First-principles data

Cu2Al, (10-10) film, about 11 Å thick ({211} on the underlying cubic axes), with Ag for the outermost Al; HSE06 hybrid DFT; calculated band gap: 0.00 eV
Sc2Au3In (space group P-3m1); r2SCAN meta-GGA; lattice parameter along the a axis: 4.760 angstrom; lattice parameter c: 11.82 angstrom; density: 11.39 g/cm3; average nearest-neighbor distance ⟨d_NN⟩: 2.858 angstrom; minimum distance between any two atoms: 2.803 angstrom